First-principles data

Q: What does r²SCAN give for rhombohedral Pb<sub>4</sub>Sn<sub>3</sub>Se<sub>7</sub> [R-3m, #166] (R-3m order with 14% unlike pairs) (remark: doubtful: it includes the strain energy of another functional's geometry)?
A: The configurational energy relative to the ordered R-3m structure containing 43% unlike pairs is -1.766 meV/atom.